Simulation summary

formula & case & method & remark & result \\
\hline
bare TiN(100) & trimethylindium adsorbed on a full inhibitor layer of aniline (bound by aniline → C6H6N* + ½ H2; 4.5 per nm²), less one molecule per cell,, 1.78 nm² cell & transition-state theory on optB88-vdW//r2SCAN+rVV10 & not checked against measurements; with estimated vibrations & Arrhenius parameter E$_a$ of molecular desorption at 250 °C 1.03 eV; log10 of the molecular desorption rate constant in s⁻¹ at 150 °C 6.1; log10 of the molecular desorption rate constant in s⁻¹ at 250 °C 8.4; log10 of the molecular desorption rate constant in s⁻¹ at 350 °C 10.0 \\
amorphous HfO2 with 6.7 OH per nm² & reaction O-H* + Hf(NMe2)4 → O-Hf(NMe2)3* + HNMe2 (Hf(NMe2)4 = tetrakis(dimethylamido)hafnium) at a full inhibitor layer of 1,2,4-triazole (bound by triazole + OH* → C2H2N3* + H2O; 4.2 per nm²), less one molecule per cell,, 1.19 nm² cell, gas at 10 Pa & transition-state theory on rev-vdW-DF2//r2SCAN+rVV10 & not checked against measurements; one patch of a glass that a learned potential made; the top may be a constrained point on the way into the layer; with estimated vibrations & Arrhenius activation energy of the surface reaction starting from the adsorbed state at 250 °C 0.72 eV; log k (base 10, k in s⁻¹) for the surface reaction from the adsorbed state at 250 °C 6.1 \\
methylated a-SiO$_2$ (SiOCH model) with 2.8 Si-CH$_3$ and 1.4 OH per nm² & reaction O-H* + Ru(tmm)(CO)3 → O-Ru(CO)3(tmm·H)* (Ru(tmm)(CO)3 = tricarbonyl(trimethylenemethane)ruthenium) at a full inhibitor layer of 1,3-diisopropylimidazol-2-ylidene (bound by IiPr + H* → C9H17N2*; 0.7 per nm²), 1.45 nm² cell, gas at 10 Pa & transition-state theory on HSE06-D3(BJ)//r2SCAN+rVV10 & not checked against measurements; one patch of a glass that a learned potential made; the product can fall back, so it assumes a further step that takes 1 s; the slab may have a lower form; with estimated vibrations & base-10 logarithm of the per-site net rate in s⁻¹ at 150 °C, assuming no competing reactions -28.6; base-10 logarithm of the per-site net rate in s⁻¹ at 250 °C, assuming no competing reactions -25.8; base-10 logarithm of the per-site net rate in s⁻¹ at 350 °C, assuming no competing reactions -23.8 \\
Ru(0001), with a quarter layer of O in hcp hollows (2×2) & reaction Hf(NMe2)4 → Hf(NMe2)3* + NMe2* (Hf(NMe2)4 = tetrakis(dimethylamido)hafnium), 1.01 nm² cell, gas at 10 Pa & transition-state theory on r2SCAN+rVV10 & this method missed its lab check on sticking probabilities; an approximate top, which may be no true saddle; crowded by its periodic images; the saddle may be that of another motion & log k (base 10, k in s⁻¹) for the surface reaction from the adsorbed state at 250 °C 10.5 \\
clean (110) facet of W & reaction Hf(NMe2)4 → Hf(NMe2)3* + NMe2* (Hf(NMe2)4 = tetrakis(dimethylamido)hafnium) at a full inhibitor layer of 1-hexene (bound by BuCHCH2 → C6H11* + ½ H2; 3.4 per nm²), less one molecule per cell,, 1.48 nm² cell, gas at 10 Pa & transition-state theory on rev-vdW-DF2//r2SCAN+rVV10 & not checked against measurements; the product can fall back, so it assumes a further step that takes 1 s; with estimated vibrations & base-10 logarithm of the per-site net rate in s⁻¹ at 150 °C, assuming no competing reactions -29.6; base-10 logarithm of the per-site net rate in s⁻¹ at 250 °C, assuming no competing reactions -27.7; base-10 logarithm of the per-site net rate in s⁻¹ at 350 °C, assuming no competing reactions -26.4 \\